BiAlB$_{2}$O$_{6}$ (R-3, No. 148) / HSE06 / calculated band gap 5.59 eV